- tetragonal In2GaAlTe4 (space group No. 121), neutral Te on the Ga site, 32-atom simulation cell, with respect to the elemental phases: N12 (remark: doubtful: it includes the strain energy of another functional's geometry) defect formation energy 2.2 eV
- monoclinic YPd4Ga8 (space group No. 12), neutral Ga vacancy (14-fold site), 26-atom simulation cell, with respect to the elemental phases: MACE-MPA-0 (machine-learned potential) defect formation energy 0.8 eV
- monoclinic Sr2Cu (space group No. 12), neutral Cu vacancy, 36-atom supercell, Cu-rich conditions: DFT-PBEsol defect formation energy 0.5 eV
- RbTl3I4 (space group Cmmm), neutral I vacancy (next to 1 Rb and 5 Tl), 32-atom cell, from the pure elements: hybrid DFT (HSE06) (remark: doubtful: it includes the strain energy of another functional's geometry) defect formation energy 3.1 eV
- triclinic In3Ga2P4Sb (space group No. 1), neutral Ga self-interstitial, 40-atom simulation cell, with respect to the elemental phases: DFT (LDA) (remark: doubtful: it includes the strain energy of another functional's geometry) defect formation energy 1.9 eV
- tetragonal CaRhSiN (space group No. 129), neutral N on the Si site, 32-atom simulation cell, with respect to the elemental phases: DFT-PBEsol defect formation energy 3.2 eV
- cubic TaNbMoRh (space group No. 216), neutral Mo on the Ta site, 32-atom simulation cell, with respect to the elemental phases: DFT-PBEsol defect formation energy 0.9 eV
- tetragonal Mn3Ge (space group No. 139), neutral Mn vacancy (site 2 of 2), 32-atom supercell, Mn-rich conditions: BLYP (remark: doubtful: it includes the strain energy of another functional's geometry) defect formation energy 0.4 eV
- orthorhombic HfSiC2 (space group No. 26), neutral Si vacancy, 32-atom simulation cell, with respect to the elemental phases: DFT-PBEsol defect formation energy 4.3 eV
- orthorhombic AgCuIn2Sn2S8 (space group No. 44), neutral Sn self-interstitial, 28-atom simulation cell, with respect to the elemental phases: DFT (r2SCAN) (remark: doubtful: it includes the strain energy of another functional's geometry) defect formation energy 1.6 eV
- tetragonal La2Au4Al3Si (space group No. 115), neutral Au vacancy (site 1 of 3), 30-atom simulation cell, with respect to the elemental phases: r2SCAN+rVV10+SOC (remark: doubtful: it includes the strain energy of another functional's geometry) defect formation energy 2.0 eV
- rhombohedral Li5Tl2 (space group No. 166), neutral Li vacancy (site 2 of 3), 28-atom supercell, Li-rich conditions: r2SCAN+D3(BJ) (remark: doubtful: it includes the strain energy of another functional's geometry) defect formation energy 1.1 eV
- tetragonal CaPt2B2C (space group No. 139), neutral C vacancy, 30-atom simulation cell, with respect to the elemental phases: SOGGA (remark: doubtful: it includes the strain energy of another functional's geometry) defect formation energy 0.8 eV
- vacancy-ordered double perovskite Cs2TeCl6, neutral Te on the Cl site, 36-atom simulation cell, with respect to the elemental phases: SevenNet-l3i5+D3(BJ) (machine-learned potential) defect formation energy 2.2 eV
- orthorhombic RbAgZnS2 (space group No. 67), neutral Zn vacancy, 40-atom simulation cell, with respect to the elemental phases: optB88-vdW (remark: doubtful: it includes the strain energy of another functional's geometry) defect formation energy 3.4 eV
- trigonal Ca3AuSn3Ge2 (space group No. 157), neutral Ge vacancy, 27-atom simulation cell, with respect to the elemental phases: DFT (r2SCAN) defect formation energy 0.5 eV
- trigonal HfNbPtS6 (space group No. 156), neutral Pt on the Nb site, 36-atom simulation cell, with respect to the elemental phases: rVV10 defect formation energy 2.6 eV
- monoclinic In2GaAs3 (space group No. 4), neutral Ga on the In site (site 2 of 2), 24-atom simulation cell, with respect to the elemental phases: mBEEF (remark: doubtful: it includes the strain energy of another functional's geometry) defect formation energy -0.1 eV
- ZrRh5Si (space group P4/mmm), neutral Ar interstitial, 28-atom cell, from the pure elements: SCAN+rVV10 (remark: doubtful: it includes the strain energy of another functional's geometry) defect formation energy 6.7 eV
- InSbSeTe2, neutral Te vacancy (next to 3 In) in a sheet, 35-atom simulation cell, with respect to the elemental phases: PET-OMat-S (machine-learned potential) defect formation energy 0.6 eV
- monoclinic Pt7Ag5 (space group No. 10), neutral Ag on the Pt site (next to 5 Ag and 7 Pt), 24-atom supercell, Pt-rich conditions: r2SCAN-L (remark: doubtful: it includes the strain energy of another functional's geometry) defect formation energy -0.1 eV
- Pd5Al2 (space group P-1), neutral Pd vacancy (13-fold site), 28-atom cell, Al-rich: MACE-MPA-0 (machine-learned potential) defect formation energy 0.6 eV
- Ca5SbP2 (space group I4/mcm), neutral Ca interstitial, 32-atom cell, from the pure elements: hybrid DFT (HSE06) (remark: doubtful: it includes the strain energy of another functional's geometry) defect formation energy 2.5 eV
- tetragonal HfCoSi (space group No. 129), neutral Si on the Co site, 24-atom simulation cell, with respect to the elemental phases: DFT (LDA) (remark: doubtful: it includes the strain energy of another functional's geometry) defect formation energy 0.6 eV